{"formula": "IrGe on 4H-SiC(000-1)", "xc": "r2SCAN with HSE06 band edges", "remark": "this method failed its lab check", "n-SBH [eV]": 1.27, "p-SBH [eV]": 1.86}
{"formula": "P-4m2 AlInAs2(100) [zincblende (110)] with a P4_2/mnm GeO2(110) overlayer", "xc": "r2SCAN+rVV10", "ideal work of separation [J/m2]": 0.95, "shortest nearest-neighbour distance across the interface [Å]": 1.83, "interfacial dipole energy [eV]": 1.14}
{"formula": "R-3m HgIn(11-20) with a Pm-3m HfRu(100) overlayer", "xc": "r2SCAN+rVV10", "ideal work of separation [J/m2]": 3.26, "shortest nearest-neighbour distance across the interface [Å]": 2.78, "work function of HfRu minus that of HgIn [eV]": -0.07}
{"formula": "F-43m HoNiSb(110) with a Pnma LaYO3(001) overlayer", "xc": "r2SCAN+rVV10", "ideal work of separation [J/m2]": 2.05, "shortest nearest-neighbour distance across the interface [Å]": 1.95, "interfacial dipole energy [eV]": -2.21}
{"formula": "Re deposited on CdS(10-10)", "xc": "r2SCAN with HSE06 band edges", "remark": "this method failed a lab check: a barrier's change between two contacts on one III–V crystal; this method failed a lab check: a barrier's change between two nitrides or other such compounds on Si or Ge", "n-SBH [eV]": 0.06, "p-SBH [eV]": 2.11}
{"formula": "4H SiC(10-10) on Fm-3m Xe(100)", "xc": "r2SCAN+rVV10", "ideal work of separation [J/m2]": 0.17, "shortest nearest-neighbour distance across the interface [Å]": 3.77, "interfacial dipole energy [eV]": 0.28}
{"formula": "La0.5Bi0.5Sc0.5Lu0.5O3/Ba0.5Pb0.5ZrO3 heterojunction, (001) orientation, at the in-plane lattice constant of La0.5Bi0.5Sc0.5Lu0.5O3", "xc": "a dielectric-dependent hybrid+SOC", "valence band lineup (La0.5Bi0.5Sc0.5Lu0.5O3 measured from Ba0.5Pb0.5ZrO3) [eV]": 0.232, "computed energy gap of La0.5Bi0.5Sc0.5Lu0.5O3 [eV]": 3.942, "computed energy gap of Ba0.5Pb0.5ZrO3 [eV]": 4.225}
{"formula": "P2_13 FeSi(110) with a P6_3/mcm Hf5Ge3(10-10) overlayer", "xc": "r2SCAN+rVV10", "shortest nearest-neighbour distance across the interface [Å]": 2.46, "interfacial dipole energy [eV]": -1.22}
{"formula": "Cmcm NaAlF4(010)/Fm-3m HfO2(110) junction", "xc": "r2SCAN+rVV10 with HSE06 band edges", "valence band lineup (NaAlF4 measured from HfO2) [eV]": -3.78, "conduction band lineup (NaAlF4 measured from HfO2) [eV]": 0.08}
{"formula": "Al in place of Si at the interface of C54-TiSi2(311) on Si(111)", "case": "1.3×10¹⁴ per cm²", "xc": "hybrid DFT (HSE06)", "remark": "the contact is strongly strained; the reference site may not be converged; an idealized interface; the same calculation in r2SCAN failed its lab check", "impurity energy at the interface relative to the Si interior [eV]": -1.55, "ΔE_seg from C54-TiSi2 [eV]": -0.55, "ΔE_part (C54-TiSi2 − Si) [eV]": -1.00}
{"formula": "YZn3 deposited on Si(110)", "xc": "r2SCAN with HSE06 band edges", "remark": "this method failed its lab check", "n-SBH [eV]": 0.36, "p-SBH [eV]": 0.76}
{"formula": "P6_3/mmc LiNbO2(0001) with a Pna2_1 ZnSiN2(120) overlayer", "xc": "r2SCAN+rVV10", "ideal work of separation [J/m2]": 1.41, "shortest nearest-neighbour distance across the interface [Å]": 2.05, "interfacial dipole energy [eV]": 2.03}
{"formula": "Pnma Bi2S3(100)/I4mm BaSrTi2O6(100) [perovskite (110)] junction", "xc": "r2SCAN+rVV10 with HSE06 band edges", "valence band lineup (Bi2S3 measured from BaSrTi2O6) [eV]": 1.19}
{"formula": "TiAl(101)–YAlO3(100) (orthorhombic perovskite structure) interface", "xc": "r2SCAN+rVV10", "remark": "this method failed a lab check: a work of adhesion's change between two substrates", "ideal work of separation [J/m2]": 1.95, "adhesion energy W_ad (capped at twice the metal's surface energy) [J/m2]": 1.95, "Young's contact angle [°]": 93}
{"formula": "bilayer with PtTe2 on top of HfSSe", "xc": "r2SCAN+rVV10 with HSE06 band edges", "remark": "unreliable, as it has next to no gap", "conduction band lineup (PtTe2 measured from HfSSe) [eV]": 0.631}
{"formula": "Ti(0001)–RuO2(110) (rutile structure) interface", "xc": "r2SCAN+rVV10", "remark": "the interface didn't stay intact", "film–substrate separation [Å]": -1.31}
{"formula": "Pna21 CdP2(100) on F-43m CdS(110)", "xc": "r2SCAN+rVV10", "ideal work of separation [J/m2]": 0.44, "shortest nearest-neighbour distance across the interface [Å]": 2.55, "interfacial dipole energy [eV]": -0.60}
{"formula": "Fm-3m PbS(100) with a Fm-3m HfN(100) overlayer", "xc": "r2SCAN+rVV10", "shortest nearest-neighbour distance across the interface [Å]": 2.50, "interfacial dipole energy [eV]": -2.01}
{"formula": "I4/mmm Pr2O2Te(103)/R-3 Ba2BiSbO6(10-14) junction", "xc": "r2SCAN+rVV10 with HSE06 band edges", "remark": "4f levels left out", "valence band lineup (Pr2O2Te measured from Ba2BiSbO6) [eV]": 1.91, "conduction band lineup (Pr2O2Te measured from Ba2BiSbO6) [eV]": 1.45}
{"formula": "Pm-3m Sr3SnO(111) on R-3m YOF(0001)", "xc": "r2SCAN+rVV10", "remark": "this method failed a lab check: work of separation", "ideal work of separation [J/m2]": 1.03}
{"formula": "Mo0.25W0.75S2 on MoTeS", "xc": "HSE06 with r2SCAN's spin-orbit shift", "computed energy gap of MoTeS [eV]": 1.490, "computed energy gap of Mo0.25W0.75S2 [eV]": 2.048}
{"formula": "Pnnm CaCl2(100)/I4/mmm Ca4As2O(001) junction", "xc": "r2SCAN+rVV10 with HSE06 band edges", "valence band lineup (CaCl2 measured from Ca4As2O) [eV]": -4.21, "conduction band lineup (CaCl2 measured from Ca4As2O) [eV]": 0.97}
{"formula": "Ir2Si on Si(001), with segregated F", "xc": "r2SCAN with HSE06 band edges", "remark": "this method failed its lab check", "n-SBH [eV]": 0.73, "p-SBH [eV]": 0.39}
{"formula": "I4_1md NbAs(103) with a C2/c Cu6Sn5(001) overlayer", "xc": "r2SCAN+rVV10", "ideal work of separation [J/m2]": 1.68, "shortest nearest-neighbour distance across the interface [Å]": 2.36, "work function of Cu6Sn5 minus that of NbAs [eV]": -0.47}